Simulation summary

r2SCAN+rVV10 gives CoCp(CO)2 adsorbed on fluorinated bixbyite Y2O3(111), with 3.1 bridging F per nm² (coverage 0.52 per nm², intact) a closest bonding distance of adsorbate Co to surface Y of 3.13 Å, a closest bonding distance of adsorbate C to surface Y of 2.73 Å, a closest bonding distance of adsorbate O to surface Y of 2.35 Å, a closest bonding distance of adsorbate C to surface O of 1.36 Å, a largest Co-C bond length change upon adsorption of 0.152 Å and a largest C-O bond length change upon adsorption of 0.088 Å.